Calculated properties

Calculations on one oxygen atom introduced into the amorphous ZrB2 structure (mean over cells) with r2SCAN (remark: not checked against measurements; a most stable site has a host atom moved to another place, and a lower one may have been missed; a cell of the glass isn't fully settled; a learned potential made the glass) yield a zero-point correction to the solution energy at the most stable site (from triplet O2 gas) of 0.04 eV.

Calculations on one fluorine atom introduced into the amorphous Ta50Si20N30 structure (mean over cells) with r2SCAN (remark: not checked against measurements; a most stable site has a host atom moved to another place, and a lower one may have been missed; the glass itself settled at a site, which makes this unsure; a learned potential made the glass) yield a ZPVE correction to the minimum-site solution energy, F2 gas reference of 0.02 eV and a ZPE correction to the diffusion activation energy of -0.01 eV.